First-principles data

Ti2SiN (P63/mmc) by r2SCAN => basal-plane resistivity due to electron-phonon scattering at 300 K 9.468 μΩ·cm, phonon-induced electrical resistivity in the c direction at 300 K 43.22 μΩ·cm, dimensionless electron–phonon coupling λel-ph 0.275, electron mean free path λ (300 K) 10.60 nm